amorphous In-Zn mixed oxide with a molar In-to-Zn ratio of 2:1, In atom (bonded to 6 O; 3.08 Å from the defect) at interstitial H (charge +1; as a hydroxyl; nearest metals In at 2.7 Å, In at 2.8 Å, Zn at 2.8 Å, In at 2.9 Å and In at 3.1 Å) | HSE06 on r2SCAN geometries (remark: such values missed their lab check, which had only other elements; a learned potential made the glass) | ¹¹⁵In quadrupolar coupling constant C_Q 217 MHz
amorphous In-Ga mixed oxide with a molar In-to-Ga ratio of 2:1, In atom (bonded to 5 O and 1 H; to 6 O without the defect; 1.92 Å from the defect) at an O vacancy holding one H (charge -1; as H on metal; the missing O was bonded to 2 In and 1 Ga; nearest metals In at 1.9 Å, In at 2.0 Å, Ga at 2.8 Å, In at 3.4 Å and In at 3.4 Å) | HSE06 on r2SCAN geometries (remark: such values missed their lab check, which had only other elements; a learned potential made the glass; it may ionize in a larger cell; metals trap two of the electrons, and in HSE06 such forms are almost never as stable as charge +1; includes a lasting rearrangement of the glass) | ¹¹⁵In quadrupolar coupling constant C_Q -189 MHz
amorphous In-Ga mixed oxide with a molar In-to-Ga ratio of 3:1, In atom (bonded to 5 O at 2.07 to 2.26 Å) (the lower in coupling of 2 such), defect-free, melt-quenched sample 8 | HSE06 on r2SCAN geometries (remark: such values missed their lab check, which had only other elements; a learned potential made the glass) | ¹¹⁵In quadrupolar coupling constant C_Q -210 MHz
amorphous In-Ga-Zn oxide (In:Ga:Zn = 10:1:1), In atom (bonded to 6 O at 2.09 to 2.56 Å), defect-free, quenched sample 7 | r2SCAN (remark: such values missed their lab check, which had only other elements; a learned potential made the glass) | ¹¹⁵In quadrupolar coupling constant C_Q 183 MHz | quadrupolar asymmetry 0.67
amorphous In-Ga mixed oxide with a molar In-to-Ga ratio of 1:1, In atom (bonded to 4 O; 3.57 Å from the defect) at an O vacancy with one H 2.5 Å away (charge -1; as H on metal; the missing O was bonded to 3 In; the metals nearest to the vacant site are In at 1.6 Å, In at 1.9 Å, In at 2.2 Å, Ga at 3.2 Å and In at 3.5 Å) | r2SCAN (remark: such values missed their lab check, which had only other elements; a learned potential made the glass; metals trap two of the electrons, and in HSE06 such forms are almost never as stable as charge +1; the sign means little, as η is near 1) | ¹¹⁵In quadrupolar coupling constant C_Q 286 MHz | quadrupolar asymmetry 0.99
amorphous In-Zn mixed oxide with a molar In-to-Zn ratio of 1:1, In atom (bonded to 5 O; 2.66 Å from the defect) at an O vacancy (charge +2; the missing O was bonded to 4 In; nearest metals In at 1.7 Å, In at 2.5 Å, In at 2.7 Å, In at 2.7 Å and Zn at 3.5 Å) | r2SCAN (remark: such values missed their lab check, which had only other elements; a learned potential made the glass; the structure isn't a minimum in HSE06; the sign means little, as η is near 1) | ¹¹⁵In quadrupolar coupling constant C_Q -206 MHz | quadrupolar asymmetry 0.97
amorphous In-Zn mixed oxide with a molar In-to-Zn ratio of 5:1, In atom (bonded to 5 O; 3.22 Å from the defect) at interstitial H (charge +1; as a hydroxyl; nearest metals In at 2.7 Å, Zn at 2.7 Å, In at 2.8 Å, In at 2.9 Å and In at 3.2 Å) | HSE06 on r2SCAN geometries (remark: such values missed their lab check, which had only other elements; a learned potential made the glass; includes a lasting rearrangement of the glass) | ¹¹⁵In quadrupolar coupling constant C_Q 142 MHz
amorphous InGaZnO_x (In/Ga/Zn molar ratio 3/2/1), In atom (bonded to 6 O at 2.10 to 2.41 Å), defect-free, melt-quenched sample 3 | HSE06 on r2SCAN geometries (remark: such values missed their lab check, which had only other elements; a learned potential made the glass) | ¹¹⁵In quadrupolar coupling constant C_Q -142 MHz